According to r²SCAN+rVV10//rev-vdW-DF2, Rh(cyclo-CH2CHCHCHCHCH)* → Rh* + cyclo-CH2CHCHCHCHCH* on Rh(100) (remark: this method puts whole depositions too far uphill; a bond is so stretched that an adsorbate may be little more than its pieces) has an energy change of the surface reaction, each species adsorbed on its own of -0.13 eV. At the r²SCAN+rVV10//rev-vdW-DF2 level, detachment of the CCHCHCHCH ring from Ir(cyclo[CCHCHCHCH])(CO)2* on Ir(100), with the ring and Ir(CO)2 both remaining adsorbed (remark: this method puts whole depositions too far uphill; an adsorbate's ring lies on the surface, and has nearly left its metal) shows an energy change of the surface reaction, each species adsorbed on its own of 0.55 eV.